First-principles data

- SrPdPt2Si2 (space group P-3m1): DFT-r2SCAN interband ε_2 at 0.5 eV 35, interband ε_2 at 0.75 eV 43, interband ε_2 at 1 eV 18, interband ε_2 at 1.25 eV 14, interband ε_2 at 1.5 eV 11, interband ε_2 at 2 eV 9.3